First-principles data

harmonic transition-state theory on RPBE//rev-vdW-DF2 gives the formation of W((CH₃)₃CN)* and O* from WO((CH₃)₃CN)* on the (110) surface of tungsten (remark: a bond is so stretched that an adsorbate may be little more than its pieces; a ligand is bound by another atom than usual; the saddle has no imaginary mode on a rigid slab; the barrier may be too low, as DFT didn't follow the whole path) a log10 of the site-normalized backward rate constant in s⁻¹ at unit coverages, 300 °C of 0.6.
LAK ΔSCF on r2SCAN geometries gives a Zn atom (neighbours O at 1.84, 1.87 and 2.00 Å; nearest metal Zn at 2.93 Å) in amorphous InGaZnO₄ with a low mass density of 4.75 g cm⁻³ (defect-free, melt-quenched sample 8) (remark: not checked against measurements; a learned potential made the glass) a Zn 2p XPS binding energy shift vs. the mean over Zn atoms in the defect-free film of 0.47 eV.
ωB97X-D3(BJ) gives gaseous RhCp(CO)(N2)⁻ (doublet, in loosely held pieces, anion of: carbonyl(cyclopentadienyl)(dinitrogen)rhodium) a ZPE correction of 2.624 eV.
HISS gives O vacancy in the vicinity of the a-InGaZnO₄/a-SiO₂ interface (model no. 2) (at a depth of 2.1 Å in amorphous InGaZnO₄ from interface 2) (remark: one site in one model; one charge is only metastable; the glass itself may hold the carrier; a lower structure may be missing; the same calculation in HSE06 missed its lab check) an Et − Ev (+2/0), a-InGaZnO₄ of 4.12 eV.
HSE06 (partly with r2SCAN force constants) + T-matrix and Boltzmann transport predicts that a N atom occupying a C lattice site in zinc-blende SiC ([defect] = 1×10²⁰ cm⁻³, q = +1, ignoring scattering from mobile carriers) (remark: the same calculation in r2SCAN missed its lab check on dopants that give free carriers; the defect's scattering is probably a little low; the change in the bonds probably reaches beyond the atoms calculated) has a lattice thermal conductivity at 300 K with a boundary scattering length of 20 nm of 38.3 W/m-K, a lattice thermal conductivity at 300 K with a boundary scattering length of 100 nm of 116 W/m-K and a lattice thermal conductivity at 300 K with a boundary scattering length of 1000 nm of 288 W/m-K.
r2SCAN predicts that the Si vacancy on Si-terminated MnP-type PdSi(100) (ideal cut) (remark: not checked against measurements; another, rearranged cut of this plane is lower; this ideal face wouldn't be stable in equilibrium) has a Vineyard prefactor for hopping along [010] of 1.1 THz and a magnitude of the imaginary frequency at the saddle point, along [010] of 1.1 THz.
transition-state theory on rev-vdW-DF2//r2SCAN+rVV10 gives RuO4 adsorbed on a full inhibitor layer of butylamine (bound by BuNH2 → C4H11N*; 1.7 per nm²), less one molecule per cell, on amorphous Si3N4 with 4.3 NH2 and 4.3 NH per nm² (1.16 nm² cell, gas at 10 Pa) (remark: not checked against measurements; a better pose may have been missed; one patch of a glass that a learned potential made; the adsorbed precursor is ionized, so this holds only at about one per cell; the slab has a lower form; with estimated vibrations) a log10 of the equilibrium site occupancy (fraction of sites) by the intact molecule at 250 °C, neglecting reactions of -4.1.
PBEsol on r2SCAN+rVV10 geometries gives a freestanding (001)-oriented monoclinic HfO₂ (P21/c) thin film with a thickness of 6 cation layers (2×1 cell, bare, doped with 2 N for O and 1 O vacancy per 53 Å² cell, dopants in the outermost cation layer) (remark: not checked against measurements) a reaction energy for N doping by NH₃ with H₂O given off of 2.316 eV per N and a doping-induced change in the vacuum level difference (dopant-side surface minus opposite surface) of -0.09 eV.
r2SCAN+rVV10//rev-vdW-DF2 predicts that loss of one H atom from adsorbed CH₂CHCHCH₂ to the surface, forming CH₂CHCHCH* and H*, on Al-terminated CuAl₂(001) (θ phase) (remark: the same calculation in rev-vdW-DF2 missed its lab check) has an activation energy from the adsorbed reactant of 1.73 eV and a transition-state energy relative to the gas-phase reactant of -0.22 eV.
r2SCAN predicts that a substrate-free layer, 0.61 nm thick, parallel to the (111) plane of cubic CoSi₂ (Fm3̄m, No. 225) (6 atomic layers, Si termination top and bottom, bulk-truncated d12(Si–Co) = 0.77 Å, ordered F adatoms (8.2 nm⁻²) on the top face only) has a density of states at the Fermi energy per conductor atom of 0.211 states/(eV atom).
HSE06-D3(BJ)//r2SCAN+rVV10 with a ωB97M-V cluster correction gives the reaction O-H* + CoCp2 → O-Co(C5H5)* + CpH (first ligand exchange) on α-cristobalite SiO₂(101) terminated by 4.9 non-geminal single silanol groups per nm² (in-plane supercell area 1.63 nm²) (remark: r2SCAN+rVV10 missed its lab check on barriers; a higher saddle may lie on the way; a spin crossing wasn't calculated) a transition-state energy relative to the adsorbed state of 1.28 eV, a saddle-point energy relative to the separated reactants of 0.52 eV and a reverse barrier height with respect to the products in their adsorbed state of 0.78 eV.
r2SCAN+rVV10 predicts that the reaction NMe3 → C3H8N* + H* (by C-H scission; NMe3 = trimethylamine) on clean Cu(111) (in-plane cell area 0.88 nm²) (remark: this method missed its lab check on barriers) has a ΔE‡ (from the adsorbed state) of 1.19 eV and an ETS − E(separated reactants) of 0.15 eV.